Calculated properties

Crystal; Case; Functional; Remark; Result
unsupported (010) nanosheet comprising 4 cationic layers of antipolar Pbca-HfO₂; indexed on a 10.0 × 5.2 × 5.0 Å cell, bare; r2SCAN+rVV10; "not checked against measurements; it may have no barrier to the lower form; only metastable"; "effective coordination number (ECoN) of cation layer 1, counted from the surface (average of the two surfaces) 5.2; effective coordination number (ECoN) of cation layer 2, counted from the surface (average of the two surfaces) 6.7"
free-standing (100) slab of tetragonal (P42/nmc) Hf₀.₅Zr₀.₅O₂ with 8 cation layers; indexed on a 3.6 × 3.6 × 5.2 Å cell, Hf and Zr in alternate planes, at -1.5% biaxial strain, bare; r2SCAN+rVV10; "not checked against measurements; the film left that phase as it relaxed, and what it became depends on the search"; "effective coordination number (ECoN) of cation layer 1, counted from the surface (average of the two surfaces) 5.7; effective coordination number (ECoN) of cation layer 2, counted from the surface (average of the two surfaces) 6.7; effective coordination number (ECoN) of cation layer 3, counted from the surface (average of the two surfaces) 6.5; effective coordination number (ECoN) of cation layer 4, counted from the surface (average of the two surfaces) 6.55"
slab model of the orthorhombic Pca21 ZrO₂ (011) surface (free-standing, 4 cation layers); polar axis c, with 3 H2O taken up on each face and 1 × (H⁺ taken off on the positive face and H⁺ added on the negative face) per 38 Å² cell; r2SCAN+rVV10; not checked against measurements; "effective coordination number CN_eff for cation plane 1, starting from the surface with positive polarization charge 6.3; effective coordination number CN_eff for cation plane 2, starting from the surface with positive polarization charge 6.8; effective coordination number CN_eff for cation plane 3, starting from the surface with positive polarization charge 6.7; effective coordination number CN_eff for cation plane 4, starting from the surface with positive polarization charge 6.3"